Computed values

We ran DFT (PBEsol) on O vacancy in amorphous HfO$_2$ stack with TiN(111) electrodes and 5.2 extra O per nm² (site coordinated to 1 Hf and 3 Ti, 1.3 Å from the electrode's surface plane at interface 1, 8.6×10¹³ cm⁻²) (remark: one site in one model; the defect moves or rebonds away from this site) and found that its number of electrons transferred from the defect to the electrode (Bader) is 1.27.

When Si on Zr's site in a stack of orthorhombic Hf0.5Zr0.5O2 between W(001) electrodes with 6.0 more O per nm² (7-fold O-coordinated site in o-Hf$_{0.5}$Zr$_{0.5}$O$_2$, 3.5 Å from the outer electrode plane at interface 1, 7.5×10¹³ cm⁻²) is calculated with DFT (PBEsol) (remark: one site in one model; the defect moves or rebonds away from this site), the number of electrons transferred from the defect to the electrode (Bader) is -0.05 and the net Bader charge of the Si atom is 3.20 e.

We ran LAK on interstitial F in a Ti$_3$AlC(001)/m-HfO$_2$(001)/Ti$_3$AlC(001) stack (interface 1, 2.0 Å from the electrode's surface plane, 7.5×10¹³ /cm²) (remark: one site in one model) and found that its number of electrons transferred from the defect to the electrode (Bader) is -0.55 and its net Bader charge of the F atom is -0.92 e.

When La on Hf's site in a stack of monoclinic HfO2(010) between W(110) electrodes with 5.6 more O per nm² (2.7 Å from the electrode's outer plane at interface 1, at a site bonded to 6 O, 9.4×10¹³ per cm²) is calculated with LAK (remark: one site in one model), the number of electrons transferred from the defect to the electrode (Bader) is -0.39 and the net Bader charge of the La atom is 2.05 e.

We ran DFT (PBEsol) on interstitial O in a stack of orthorhombic Hf0.5Zr0.5O2 between TiN(111) electrodes (interface 2, 1.2 Å from the electrode's surface plane, 6.3×10¹³ /cm²) (remark: one site in one model) and found that its number of electrons transferred from the defect to the electrode (Bader) is -0.79 and its net Bader charge of the O atom is -1.33 e.

When Al on Si's site in a stack of amorphous SiO$_2$ between Ru(0001) electrodes with 1.1 more O per nm² (2.6 Å from the electrode's outer plane at interface 1, at a site bonded to 4 O, 10.5×10¹³ per cm²) is calculated with r2SCAN meta-GGA (remark: one site in one model), the number of electrons transferred from the defect to the electrode (Bader) is -0.46, the nearest-neighbor distance of the Al atom, to O is 1.7 Å and the net Bader charge of the Al atom is 2.59 e.

We ran r2SCAN meta-GGA on La-for-Hf substitution in a monoclinic HfO$_2$(001) stack with TaC(001) electrodes on both sides (site coordinated to 1 C and 5 O, 2.6 Å from the electrode's surface plane at interface 1, 7.5×10¹³ cm⁻²) (remark: one site in one model; includes another atom's leaving its site) and found that its number of electrons transferred from the defect to the electrode (Bader) is -0.29, its nearest-neighbor distance of the La atom, to O is 2.23 Å and its net Bader charge of the La atom is 1.94 e.

When the Mg_Zr substitutional defect in the TiN(001)/m-ZrO$_2$(010)/TiN(001) heterostructure with 5.5 O/nm² in excess (interface 1, m-ZrO$_2$ side, 3.2 Å from the electrode's surface plane, site bonded to 7 O, 9.2×10¹³ /cm²) is calculated with HSE06 hybrid DFT (remark: one site in one model), the number of electrons transferred from the defect to the electrode (Bader) is -0.90 and the net Bader charge of the Mg atom is 1.76 e.

We ran LAK on a vacancy on an O site in an W(110)/a-SiO$_2$/W(110) stack enriched by 1.8 O atoms per square nanometre (3.9 angstrom from the electrode's outer atomic plane at interface no. 1, inside non-crystalline SiO$_2$, bonding partners 2 Si, 8.8×10¹³ per square centimetre) (remark: one site in one model) and found that its number of electrons transferred from the defect to the electrode (Bader) is 0.00.

We ran LAK on an O vacancy in a stack of monoclinic HfO2(001) between TaN(001) electrodes (1.9 Å from the electrode's outer plane at interface 2, at a site bonded to 2 Hf + 1 Ta, 7.5×10¹³ per cm²) (remark: one site in one model; includes another atom's leaving its site; unstable Bader basins) and found that its number of electrons transferred from the defect to the electrode (Bader) is 0.96.

We ran r2SCAN meta-GGA on La_Hf in a-HfO$_2$ between platinum electrodes with (111) surfaces (2.6 Å from the electrode's outer plane at interface 1, at a site bonded to 6 O, 9.9×10¹³ per cm²) (remark: one site in one model; includes another atom's leaving its site) and found that its number of electrons transferred from the defect to the electrode (Bader) is -0.57, its nearest-neighbor distance of the La atom, to O is 2.29 Å and its net Bader charge of the La atom is 2.10 e.

We ran HSE06 hybrid DFT on interstitial H in a stack of amorphous Al2O3 between W(110) electrodes (8.7 Å from the electrode's outer plane at interface 1, in the amorphous Al2O3, 8.8×10¹³ per cm²) (remark: one site in one model; another charge is nearly as low; unstable Bader basins) and found that its number of electrons transferred from the defect to the electrode (Bader) is 0.42 and its net Bader charge of the H atom is 0.64 e.

When N substituting for O in a stack of monoclinic HfO$_2$(010) sandwiched between Mo(110) electrodes with 5.6 extra O atoms/nm² (site coordinated to 2 Hf and 1 Mo, 1.7 Å from the electrode's surface plane at interface 1, 9.4×10¹³ cm⁻²) is calculated with HSE06 hybrid DFT (remark: one site in one model), the number of electrons transferred from the defect to the electrode (Bader) is -0.30 and the net Bader charge of the N atom is -1.55 e.

We ran r2SCAN meta-GGA on a vacancy on an O site in an Mo(110)/a-Al$_2$O$_3$/Mo(110) stack enriched by 6.2 O atoms per square nanometre (6.0 angstrom from the electrode's outer atomic plane at interface no. 1, inside non-crystalline Al$_2$O$_3$, bonding partners 3 Al, 8.9×10¹³ per square centimetre) (remark: one site in one model; unstable Bader basins) and found that its number of electrons transferred from the defect to the electrode (Bader) is 0.97.

When an O vacancy in a stack of amorphous Ta2O5 between TiN(001) electrodes (2.1 Å from the electrode's outer plane at interface 1, at a site bonded to 2 Ta + 1 Ti, 8.6×10¹³ per cm²) is calculated with HSE06 hybrid DFT (remark: one site in one model), the number of electrons transferred from the defect to the electrode (Bader) is 0.18.

We ran DFT (PBEsol) on N interstitial in a TiN(001)/amorphous Al$_2$O$_3$/TiN(001) stack containing 5.2 additional O per nm² (interface 1, 1.0 Å from the electrode's surface plane, 8.6×10¹³ /cm²) (remark: one site in one model; includes another atom's leaving its site) and found that its number of electrons transferred from the defect to the electrode (Bader) is -1.29 and its net Bader charge of the N atom is -0.96 e.